First-principles data

DFT (LDA) gives Co3Ni2Si10 (C2/m) (+1% uniaxial strain along [001]) a density of states within about 0.4 eV of the Fermi energy of 0.218 states/eV per atom.

DFT-PBE gives WNb2VO8 (Pmmm, orthorhombic) a density of states within about 0.4 eV of the Fermi energy of 0.495 states/eV per atom, an electron spin polarization in an energy window around EF of 34.28 % and a highest spin magnetic moment among all atomic sites of 1.648 μ_B.

DFT-PBEsol predicts that Ga7SbAs8 (Pm, monoclinic) has a density of states within about 0.4 eV of the Fermi energy of 0.195 states/eV per atom.

LAK predicts that Co3Pd (Imm2, orthorhombic) (opposite spins on successive (100) layers) has a density of states within about 0.4 eV of the Fermi energy of 0.771 states/eV per atom and a highest spin magnetic moment among all atomic sites of 2.192 μ_B.

DFT (LDA) predicts that CrRh2O4 (Fd-3m, cubic) (remark: doubtful) has a density of states within about 0.4 eV of the Fermi energy of 0.847 states/eV per atom.

SCAN predicts that Co2PtNi9 (P4/mmm, tetragonal) has a density of states within about 0.4 eV of the Fermi energy of 0.969 states/eV per atom, an electron spin polarization in an energy window around EF of -68.01 % and a highest spin magnetic moment among all atomic sites of 2.002 μ_B.

PBE+D3(BJ) gives Mo3ReS5Se3 (P3m1) (+1.6% biaxial strain in the (0001) plane, other dimensions held) (remark: doubtful) a density of states within about 0.4 eV of the Fermi energy of 0.245 states/eV per atom and an electron spin polarization in an energy window around EF of 15.63 %.

DFT (LDA) gives Nb2MoRu9 (P4/mmm, tetragonal) a density of states within about 0.4 eV of the Fermi energy of 1.039 states/eV per atom.

Measurements on unstrained FePt3 (Pm-3m) find an ordered moment of 3.3 μB (for Fe). DFT-PBE predicts that FePt3 (P4/mmm, tetragonal) (+0.75% biaxial strain parallel to (001)) has a density of states within about 0.4 eV of the Fermi energy of 0.950 states/eV per atom and a highest spin magnetic moment among all atomic sites of 3.256 μ_B.

DFT (LDA) gives Hf2ZrNbO8 (Pmm2) (-1.5% uniaxial strain along [100]) (remark: doubtful) a density of states within about 0.4 eV of the Fermi energy of 0.259 states/eV per atom.

DFT-r2SCAN predicts that Hf5ZrN6 (P-6m2, hexagonal) (P = 4 GPa) has a density of states within about 0.4 eV of the Fermi energy of 0.230 states/eV per atom.

DFT-r2SCAN gives Zr5TiN6 (Pmmm, orthorhombic) (-2% biaxial strain parallel to (001)) a density of states within about 0.4 eV of the Fermi energy of 0.335 states/eV per atom, a strain energy Es of 16.44 meV/atom and a ⟨σ∥⟩ (tension positive) of -11.58 GPa.

PBE+D3(BJ) gives ordered W0.25Mo0.75Te2 (Pm, monoclinic) ([010] axis strained uniaxially by +1%) a density of states within about 0.4 eV of the Fermi energy of 0.346 states/eV per atom, a strain energy Es of 0.771 meV/atom and a tension-positive uniaxial stress of 1.056 GPa.

DFT (LDA) predicts that TaGeC2 (P3m1, trigonal) (38% unlike-species pairs, P3m1 ordering) has a density of states within about 0.4 eV of the Fermi energy of 0.289 states/eV per atom and an energy relative to the P63mc ordering of -50.30 meV/atom.

DFT-PBE gives ordered Sb2Se0.75Te0.25 (P3m1, trigonal) (-2.4% biaxial strain parallel to (0001)) (remark: doubtful) a density of states within about 0.4 eV of the Fermi energy of 0.430 states/eV per atom.

optB88-vdW predicts that Ti5Ga4 (P6_3/mcm, hexagonal) ([0001] axis strained by +3%, remaining dimensions unchanged) has a density of states within about 0.4 eV of the Fermi energy of 1.127 states/eV per atom.